{"formula": "the reaction Si2H6* → 2 SiH3* on Co/Si-terminated CoSi(100) precovered with 1.9 (Cp) per nm²", "case": "1.56 nm² cell", "xc": "optB88-vdW//rev-vdW-DF2", "remark": "the same calculation in rev-vdW-DF2 missed its lab check on clean surfaces' barriers; it may split as it lands", "ETS − EIS, with the adsorbed reactant as initial state [eV]": 0.56}
{"formula": "reaction Ni(cyclo[C(CHCH3)CHCHCHCH])(EtCp)* → Ni(EtCp)* + cyclo[C(CHCH3)CHCHCHCH]* on Al-terminated NiAl(100)", "xc": "r2SCAN+rVV10//rev-vdW-DF2", "remark": "the same calculation in rev-vdW-DF2 missed its lab check; a bond is so stretched that an adsorbate may be little more than its pieces", "ETS − EIS, with the adsorbed reactant as initial state [eV]": 0.72}
{"formula": "elementary step MoO2Cl2* → MoO2Cl* + Cl* on CO-covered Mo(321) with 7.2 preadsorbed CO per nm²", "case": "lateral cell area: 1.11 nm²", "xc": "rev-vdW-DF2", "remark": "this method missed its lab check on clean surfaces' barriers; the layer rearranges into a higher form than its reference, and a lower one may exist; it may split as it lands; the barrier may be too high, as the path starts above the reactants' lowest state; the surface itself rearranges", "ETS − EIS, with the adsorbed reactant as initial state [eV]": 0.59}
{"formula": "dissociation step Ir(CH2CHCH2)3(ad) → Ir(CH2CHCH2)2(ad) + CH2CHCH2(ad) on Ir(211) precovered with 2.2 × 10¹⁴ CH2CHCH2/cm²", "case": "lateral cell area: 1.82 nm²", "xc": "r2SCAN+rVV10//rev-vdW-DF2", "remark": "the same calculation in rev-vdW-DF2 missed its lab check on clean surfaces' barriers", "ETS − EIS, with the adsorbed reactant as initial state [eV]": 0.56, "TS energy vs. gas-phase reactant [eV]": -2.78, "transition-state destabilisation relative to the clean surface, both energies referenced to the gas (positive = less stable) [eV]": 3.31}
{"formula": "the reaction SiH3N(C(CH3)(NCH3))(CH3)* → Me-amd* + SiH3* on Co/Si-terminated CoSi2(110)", "case": "Me-amd: N,N'-dimethylacetamidinate", "xc": "optB88-vdW//rev-vdW-DF2", "remark": "the same calculation in rev-vdW-DF2 missed its lab check; it probably has a faster way to split; DFT didn't follow the whole path", "ETS − EIS, with the adsorbed reactant as initial state [eV]": 0.12, "TS energy vs. gas-phase reactant [eV]": -0.97}
{"formula": "F atom transfer from adsorbed SiHF2 to the Si-terminated Mo5Si3(110) surface, leaving SiHF*", "xc": "optB88-vdW//rev-vdW-DF2", "remark": "the same calculation in rev-vdW-DF2 missed its lab check", "ETS − EIS, with the adsorbed reactant as initial state [eV]": 1.08}
{"formula": "CH3C(CH3)NCCH3* → CH3C(CH2)NCCH3* + H* on θ-CuAl2(101) (Al/Cu-terminated)", "xc": "r2SCAN+rVV10//rev-vdW-DF2", "remark": "the same calculation in rev-vdW-DF2 missed its lab check", "ETS − EIS, with the adsorbed reactant as initial state [eV]": 0.82}
{"formula": "the reaction Ni(iPr-dad)2* → Ni(CH3CH(CH3)NCHCHNC(CH3)CH3)(iPr-dad)* + H* on Ni/Si-terminated NiSi(111) precovered with 2.6 H per nm²", "case": "1.54 nm² cell, iPr-dad: 1,4-diisopropyl-1,4-diazabutadiene", "xc": "optB88-vdW//rev-vdW-DF2", "remark": "the same calculation in rev-vdW-DF2 missed its lab check on clean surfaces' barriers", "ETS − EIS, with the adsorbed reactant as initial state [eV]": 0.49}